TiAlB<sub>4</sub> in P6/mmm, m/n superlattice, m = 1, n = 1; WC; density of states within about 0.4 eV of the Fermi level 0.239 states/eV per atom
anti-CdI2-type Ti<sub>2</sub>O in P-3m1; TPSS; density of states within about 0.4 eV of the Fermi level 0.410 states/eV per atom
Co<sub>2</sub>PtPdCuSi in P-4m2, m/n superlattice, m = 2, n = 2; MACE-MPA-0 (machine-learned potential); elastic constant C44 24.14 GPa; Poisson's ratio (Hill average) 0.411; longitudinal speed of sound in a polycrystal 4.200 km/s; transverse speed of sound in a polycrystal 1.630 km/s; elastic Debye temperature 225.0 K
ZrTiGe2 in Pmma; PBEsol; lattice constant a 7.612 Å; lattice constant b 3.811 Å; lattice constant c 4.722 Å; density 6.895 g/cm³; mean distance to the nearest neighbour 2.694 Å; mean distance from Ge to its 12 nearest neighbours 2.920 Å
CsLaS2 in R-3m; r2SCAN; electron effective mass 0.58 electron masses
ordered Mg<sub>0.5</sub>Cd<sub>0.5</sub>At<sub>2</sub> in I-4, m/n superlattice, m = 1, n = 1; MN15-L; electron effective mass 0.23 electron masses
Ti<sub>2</sub>PSe<sub>2</sub>, 2D sheet; TM; density of states within about 0.2 eV of the Fermi level 0.395 states/eV per atom
FeWP2 in P63/mmc; WC (remark: doubtful: it includes the strain energy of another functional's geometry); formation energy -0.5 eV per atom
TaRu<sub>2</sub>In in Fm-3m; HSE12s (remark: doubtful); calculated band gap 0.4 eV
HfZrGe2Se8 in I-4; r2SCAN; density of states within about 0.4 eV of the Fermi level 0.236 states/eV per atom
HfNbCS in P-6m2; HSE06 (remark: doubtful: it includes the strain energy of another functional's geometry); formation energy -1.2 eV per atom
Ta6AgAu in P4/mmm, 1 + 1 superlattice; r2SCAN; volume 18 Å³ per atom
rock-salt CdO; rev-vdW-DF2; density of states within about 0.4 eV of the Fermi level 0.306 states/eV per atom
ZnCdSb<sub>2</sub>P<sub>2</sub> in Pm, m/n superlattice, m = 1, n = 1; AM05; density of states within about 0.4 eV of the Fermi level 0.340 states/eV per atom
BaCaZn<sub>2</sub>Bi<sub>2</sub>H<sub>2</sub> in Pm, m/n superlattice, m = 1, n = 1; PET-OMAD-S+D3(BJ) (machine-learned potential); bulk modulus 47 GPa
RuPtCoNi<sub>2</sub>Al<sub>3</sub> in R3m, m/n superlattice, m = 2, n = 2; PBEsol; magnetic moment 0.2 μB per atom